{"compound": "TiNiCuAl", "space_group": "P4mm, No. 99", "system": "(001)-plane biaxial strain: +2.4%, cell clamped out of plane", "method": "LDA", "electronic density of states near the Fermi level (within about 0.2 eV) [states/eV per atom]": 0.926, "mean magnitude of the group velocity on the Fermi surface [10⁵ m/s]": 3.230, "largest single-site spin moment (m_max) [Bohr magnetons]": 0.000}
{"compound": "ordered WS₀.₅Se₁.₅", "system": "2D sheet, uniaxial ΔL/L0 = +3% along the in-plane direction orthogonal to a shortest lattice vector", "method": "PBEsol", "remark": "doubtful", "valence band maximum below the vacuum level [eV]": 5.1}
{"compound": "SnAsBr", "space_group": "P3m1", "method": "r²SCAN+rVV10", "remark": "doubtful", "direction-averaged hole mass mh (harmonic mean) [m_0]": 0.261}
{"compound": "Na₂NF", "space_group": "P6̄m2, No. 187", "system": "at 5 GPa", "method": "PBEsol", "mean atomic volume [Å³/atom]": 13}
{"compound": "wurtzite Si₀.₅Ge₀.₅", "space_group": "P6₃mc, No. 186", "system": "+1.2% axial strain in the [112̄0] direction", "method": "GW (G0W0 from PBEsol)", "calculated smallest valence-to-conduction band gap at the same k-point [eV]": 0.866}
{"compound": "InScAl₂O₆", "space_group": "I4̄2m, No. 121", "method": "PBEsol", "calculated smallest valence-to-conduction band gap at the same k-point [eV]": 1.722}
{"compound": "Pd₃Ni₅", "space_group": "P2/m, No. 10", "method": "PBEsol", "electronic density of states near the Fermi level (within about 0.2 eV) [states/eV per atom]": 1.601, "degree of spin polarisation around EF [%]": -75.65, "largest single-site spin moment (m_max) [Bohr magnetons]": 0.772}
{"compound": "BiOBr", "space_group": "P4/nmm, No. 129", "system": "constrained to the BiOCl lattice", "method": "LDA", "remark": "doubtful", "direction-averaged hole mass mh (harmonic mean) [m_0]": 0.981}
{"compound": "PbCdTe₂", "space_group": "R3m, No. 160", "method": "SevenNet-l3i5 (machine-learned potential)", "remark": "without LO-TO splitting", "highest optical phonon frequency at Γ [cm⁻¹]": 135}
{"compound": "MoTiCr₂N₄", "space_group": "P2/m, No. 10", "method": "PBE", "remark": "doubtful: it includes the strain energy of another functional's geometry", "E_f [eV per atom]": -0.6}
{"compound": "Mg₂PBr", "space_group": "R3m, No. 160", "method": "vdW-DF-cx", "CBM effective mass [m_0]": 0.19}
{"compound": "ordered Hf₀.₅Ti₀.₅WSi₂", "space_group": "Pm, No. 6", "system": "+0.5% isotropic strain within the (001) plane", "method": "PBEsol", "longest Ti–neighbour distance in the first coordination sphere [Å]": 2.707, "strain perpendicular to the (001) plane [%]": -0.462}